{"compound": "free-standing HfO2 slab (parent phase: polar orthorhombic Pca21, orientation: (100), cation layers: 6)", "system": "c-axis polarization, clean 1×2 cell, 1 substitutional Al on Hf and 1 substitutional F on O per 51 Å² cell, dopants in the surface layer of cations", "method": "r2SCAN on r2SCAN+rVV10 geometries", "remark": "the same calculation in r2SCAN+rVV10 missed its lab check; the doped film is only metastable with the dopants in the middle; includes a rearrangement of a face with the dopants in the middle", "ΔE_seg vs. mid-slab site (< 0 if segregation is favored) [eV per Al]": -1.419}
{"compound": "free-standing ZrO2 slab (parent phase: polar orthorhombic Pca21, orientation: (001), cation layers: 6)", "system": "c-axis polar slab, 1×2 periodicity, 2 × (OH⁻ on the positive, H⁺ on the negative face), 1 Al_Zr and 1 F_O per 53 Å² cell, dopants in the top cation layer of the P+ surface", "method": "LDA on r2SCAN+rVV10 geometries", "remark": "the same calculation in r2SCAN+rVV10 missed its lab check; includes a rearrangement of a face with the dopants in the middle", "ΔE_seg vs. mid-slab site (< 0 if segregation is favored) [eV per Al]": -0.925}